Calculated properties

formula & symmetry & method & remark & formation energy from the elements [eV atom⁻¹] \\
\hline
PtPdCu3 & Imm2 & HSE06 hybrid DFT & doubtful: it includes the strain energy of another functional's geometry & -0.1 \\
Rh2CuAl3 & P4/mmm & SevenNet-l3i5 (machine-learned potential) & - & -0.8 \\